Calculated properties

With r2SCAN+rVV10, we obtain for monoclinic Co2GaLiO4 (C2/m) (remark: doubtful) a DOS near EF (about ±0.2 eV) of 0.051 states/eV per atom.
With LDA (VWN), we obtain for a thin film exposing the (010) face of ordered Ta0.5Nb0.5 (parent-cubic {110} orientation, thickness of about 14 Å, with replacement of the outermost niobium by vanadium) a DOS near EF (about ±0.2 eV) of 1.496 states/eV per atom.
Calculations on tetragonal N3NbTi2(001) surface (I4/mmm) (12.8-Å-thick slab) with DFT (PBEsol) yield a DOS near EF (about ±0.2 eV) of 0.464 states/eV per atom.
With DFT (r2SCAN), we obtain for orthorhombic nickel monosilicide(010) surface (Pmmn) (11.5-Å-thick slab) a DOS near EF (about ±0.2 eV) of 0.334 states/eV per atom.